Sc4AsTe3 in Cmmm, Ni at the As position (Ni_{As}), 1 in 4; r2SCAN; energy of substitution: 2.41 eV
MgPd3O6 in Cmmm, Li at the Mg position (Li_{Mg}), 1 in 4; PBEsol; energy of substitution: 2.78 eV
In2Al4AsSb5 in P1, Mg substituting for In (next to 1 As and 3 Sb), 1 in 4; SevenNet-0 (machine-learned potential); energy of substitution: -0.54 eV
magnesia in Fm-3m, Rh at the Mg position (Rh_{Mg}), 1 in 27; r2SCAN+D3(BJ)-ATM; energy of substitution: 6.01 eV
MoPd6Al in P4/mmm, Ta at the Mo position (Ta_{Mo}), 1 in 4; MACE-MPA-0 (machine-learned potential); energy of substitution: -1.97 eV
TiCoPtAl in I-4m2, vanadium at the Ti position, 1 in 8; PET-OMat-S (machine-learned potential); energy of substitution: 1.05 eV
Ni6AuIn4Bi in P-6m2, Cd substituting for In (site 2 of 3), 1 in 12; BEEF-vdW; energy of substitution: 0.52 eV
HfGe3O8 in P2/m, Ag substituting for Ge (site 2 of 2), 1 in 12; SOGGA11 (remark: doubtful: it includes the strain energy of another functional's geometry); energy of substitution: 6.75 eV
In5P2AsSb2 in Cm, O substituting for P, 1 in 6; MACE-MPA-0 (machine-learned potential); energy of substitution: -1.23 eV
indium(II) telluride-II, S at the Te position (S_{Te}), 1 in 16; PET-OMat-S (machine-learned potential); energy of substitution: 0.03 eV
tetragonal perovskite lead titanium oxide, Ir at the Pb position (Ir_{Pb}), 1 in 8; PBEsol; energy of substitution: 3.82 eV
Zr3RuZn2 in P-3m1, Ni at the Zn position (Ni_{Zn}), 1 in 12; PET-OMat-S (machine-learned potential); energy of substitution: -0.21 eV
Cs3CdCl5 in I4/mcm, Ga at the Cd position (Ga_{Cd}), 1 in 4; r2SCAN+D3(BJ)-ATM (remark: doubtful: it includes the strain energy of another functional's geometry); energy of substitution: 1.43 eV
chalcopyrite CuGaS2 in I-42d, Re substituting for Ga, 1 in 8; MACE-MPA-0 (machine-learned potential); energy of substitution: 3.02 eV
LiCd2GaSe4 in I-4, Zn substituting for Li, 1 in 4; PBEsol; energy of substitution: 1.87 eV
orthorhombic Th2Al2C3 in Pnnm, orthorhombic, Ba dopant on a Th site, sublattice concentration 1/8; PBEsol; energy of substitution: 3.43 eV
Ga3P2As in P3m1, Al at the Ga position (Al_{Ga}) (site 2 of 6), 1 in 24; PET-OMat-S (machine-learned potential); energy of substitution: -0.39 eV
Ta3B2 in P4/mbm, Cl at the B position (Cl_{B}), 1 in 12; r2SCAN+SOC (remark: doubtful: it includes the strain energy of another functional's geometry); energy of substitution: 3.97 eV
Fr2BeSe2 in Ibam, Cu substituting for Be, 1 in 6; r2SCAN+D3(BJ); energy of substitution: 1.68 eV
Ga6N3P2As in Pm, B at the Ga position (B_{Ga}) (site 4 of 6), 1 in 12; HSE06; energy of substitution: 0.69 eV
HfZrNi2Ge4 in P4mm, Y at the Zr position (Y_{Zr}), 1 in 4; HSE06; energy of substitution: 0.11 eV
Ca2Ru3CoB4 in P-4m2, C at the B position (C_{B}) (next to 4 Ru), 1 in 16; r2SCAN; energy of substitution: 0.76 eV
SnGeTe2, Sb at the Te position (Sb_{Te}) (5-fold site) in a sheet, 1 in 18; HSE06 (remark: doubtful: it includes the strain energy of another functional's geometry); energy of substitution: 1.07 eV
Sc3Zn8Al in R3m, Si at the Al position (Si_{Al}), 1 in 4; HSE06 (remark: doubtful); energy of substitution: 0.49 eV
WMo9Ge6 in C2, Nb substituting for Mo (6-fold site), 1 in 18; PET-OMat-S (machine-learned potential); energy of substitution: -0.29 eV
PtPd2Ge4 in R-3m, Au at the Pt position (Au_{Pt}), 1 in 4; HSE06 (remark: doubtful: it includes the strain energy of another functional's geometry); energy of substitution: 1.33 eV
Ti4Ga2CN in P-3m1, V substituting for Ti (next to 3 C), 1 in 16; SevenNet-0 (machine-learned potential); energy of substitution: 0.58 eV
Cs2Sr2AsBi in P4mm, Ge at the Bi position (Ge_{Bi}), 1 in 4; PBEsol; energy of substitution: 1.86 eV
Zr2TiS3Se3, Sn substituting for Zr (next to 3 S and 3 Se) in a sheet, 1 in 6; PBEsol; energy of substitution: 3.60 eV
TaMoN in P4/nmm, Mg at the Mo position (Mg_{Mo}), 1 in 8; HSE06; energy of substitution: 2.00 eV
NbRhCu4 in F-43m, Mo at the Nb position (Mo_{Nb}), 1 in 4; r2SCAN-L; energy of substitution: 1.38 eV
V3Cr4 in R-3, Ta at the vanadium position (Ta_{V}), 1 in 12; HSE06; energy of substitution: 0.53 eV